Computed values

At the PET-OMat-S (machine-learned potential) level, a (1 1 0)-oriented surface of ordered Mg₀.₅Zn₀.₅Te (space group I-42d, No. 122) (d_slab = 20.0 Å) shows a surface energy of 0.3 J/m2.